First-principles data

compound  symmetry  system  theory  unit-cell parameter a [Å]  unit-cell parameter b [Å]  c-axis length [Å]  mean distance between the dopant and its 6 nearest neighbours [Å]  ΔV_atom/V_atom [%]
PtSi2  Pnnm, no. 58  Al on the Si site, 1 in 16  r2SCAN  5.682  6.039  2.807  2.598  0.477